Simulation summary

r²SCAN predicts that the (001) face of monoclinic GaNbO4 (C2/m) (12.6 Å thick film) has a conduction band minimum below the vacuum level of 3.44 eV.
GGA-PBEsol gives a sheet of NbSTe a theoretical energy band gap of 0.00 eV.
SCAN predicts that Sb substituting for S (Sb_S) in cinnabar (HgS) (1/12 substitution) has a cell spin magnetic moment of 1 μ_B and a maximum local spin moment of 0.262 μ_B.
GGA-PBE predicts that the (110) face of tetragonal MoNTi (I4_1md) (4.4 Å thick film) (remark: doubtful: it includes the strain energy of another functional's geometry) has an E_surf of 2.83 J m⁻².
GGA-PBEsol gives the (100) face of tetragonal Pt2Si2Th (P4/nmm) (8.5 Å thick film) an average DOS within approximately ±0.2 eV of the Fermi level of 0.609 states/eV per atom.
PET-OMat-S (machine-learned potential) predicts that a neutral Ge-on-Si antisite defect (Ge_Si) in tetragonal Ge5Si (I-4m2) (supercell size: 30 atoms, chemical potential limit: Ge-rich) has a ΔEf of 0.00 eV.
GGA-PBEsol predicts that Sn2GeSeTe2 (P3m1) has an E_f of -0.26 eV/atom.
PBE+D3(BJ) gives Pb substituting for In (Pb_In) (site 1 of 3) in trigonal GaIn3S2Se2 (P3m1) (8.33% Pb substitution) a lattice parameter a of 3.910 angstrom, a lattice parameter c of 16.34 angstrom, a doped-site bond distance d_avg, averaged over the 4 nearest neighbours of 2.781 angstrom and a ΔV/V (per-atom volumes) of 1.473 %.
PET-OMat-S (machine-learned potential) gives the neutral N vacancy (V_N) (next to 4 Nb and 2 Ta) in orthorhombic ordered Ta0.5Nb0.5N (Pmma) (32-atom cell, μi = μi(pure element)) a ΔEf of 2.01 eV.
PET-OMAD-S (machine-learned potential) gives TaV2Nb3N6 (P-62m) an E_f of -1.33 eV/atom.
GGA-PBEsol gives the (110) surface of cubic BaCl2 (Fm-3m) (15.5 Å film) a conduction band minimum below the vacuum level of 1.42 eV.
HSE predicts that a neutral Sn-on-Ge antisite (site 1 of 2) in SnGe2SiO8 (Cmm2) (24-atom cell) has a theoretical widest band gap in the vicinity of the Fermi level of 3.543 eV and a theoretical HOMO-LUMO gap of 3.543 eV.